DFT results

At the r²SCAN+rVV10 level, a surface O atom (bonded to 3 Sn, and to Mo of the adsorbate; 1.5 Å below the adsorbate-free surface's top heavy atom) beside the adsorbed product of the step MoO2Cl2 → MoO2Cl* + Cl* on bare rutile SnO2(110) (coverage 0.78 per nm²) (remark: the product may have lower forms) shows a d_min(O–Sn) of 2.10 Å, a maximum bond distance r_max(O–Sn) of 2.12 Å and an O–Mo bond length to the adsorbate of 2.45 Å.